Q: What does r2SCAN0 give for Ge₂TeSe [Pm] (remark: doubtful: it includes the strain energy of another functional's geometry)?
A: The energy of mixing ΔE_mix (reference states: GeTe and GeSe, both in space group R3m) is 21.15 meV atom⁻¹.